DFT results

harmonic transition-state theory on rev-vdW-DF2 run on *Zn(C₂H₅)F → *Zn(C₂H₅) + *F over W(110) (remark: this method missed its lab check on barriers; no saddle, as the path falls straight to the products) finished: log10 of the backward rate constant in s⁻¹ (300 °C, per site at unit coverages) = 10.7, log10 of the reaction probability per collision from the gas (300 °C) = 0.0
harmonic transition-state theory on rev-vdW-DF2 run on reaction NbH3Cp2* → NbH3(Cp)* + (Cp)* on Si-terminated NbSi2(10-12) (remark: this method missed its lab check on barriers; the surface itself rearranges) finished: log10 of the backward rate constant in s⁻¹ (300 °C, per site at unit coverages) = -3.5